Computed values

| Formula | Symmetry | Functional | Result |
|---|---|---|---|
| MnInO$_3$ (indium manganite) | P2$_1$/m | r²SCAN+U | distance to the next valence band of its spin 0.00 eV |
| Zn$_2$Ag$_2$MgSr | P$\bar{3}$m1 | r2SCAN | states at the Fermi level 0.40 per eV per atom |
| Ag5(AsO4)F2 | Amm2 | HSE06 | calculated band gap 1.2 eV |
| Sc(SO4)(OH) | C2/c | r2SCAN | electron density of states mass 2.5 m_e; effective density of conduction states at 300 K 9.8e+19 per cm³; distance to the next conduction band 0.07 eV; hole mass 4.7 m_e; hole density of states mass 11 m_e; effective density of valence states at 300 K 9.4e+20 per cm³ |